compound & system & functional & remark & Ga–O distance (attacked atom to leaving atom) [Å] & distance of the molecule's oxygen atom from the attacked gallium atom [Å] & O(molecule)–H(transferred) distance [Å] & interatomic distance between the departing O and the migrating H [Å] \\
\hline
amorphous phase of InGaZnO4 & reaction Ga-O + H2O → Ga-OH + H-O of one molecule with one Ga-O bond, at one 1.84 Å bond picked as typical, with the attacked Ga bonded to 4 O, and the leaving O to 2 Ga and 1 Zn at angles of 118° and 122° to the bond, with the molecule beside it, before it reacts & r2SCAN+rVV10 & a learned potential made the glass; other bonds change too & 1.86 & 2.75 & 1.00 & 1.76 \\